Within DFT-r2SCAN, an N dangling bond (backed by three Ga) with added H near the interface of Al2O3 on GaN(0001) (1.3 Å into the GaN from interface 2, the N face, (000-1), of GaN against Al2O3) (remark: one site in one model; a lower structure may be missing; not checked against measurements) is found to have a binding energy (positive if bound) relative to interstitial H 5.1 Å into the GaN (Fermi level at the VBM of GaN) of 2.27 eV, a binding energy (positive if bound) relative to interstitial H 5.1 Å into the GaN (Fermi level at mid-gap of GaN) of 3.23 eV and a binding energy (positive if bound) relative to interstitial H 5.1 Å into the GaN (Fermi level at the CBM of GaN) of 3.01 eV.